Calculated properties

At the r²SCAN+rVV10 level, the reaction BH3(g) → BH2* + H* (dissociative adsorption) at the two atoms of one dimer (bare Si and bare Si) on clean Si(001)-(2×1) under −3.0% biaxial strain (2.22 nm² cell) (remark: not checked against measurements) shows an adsorption energy before reaction (negative if bound) of -2.12 eV and a reaction energy (from the separated reactants to the product) of -2.08 eV.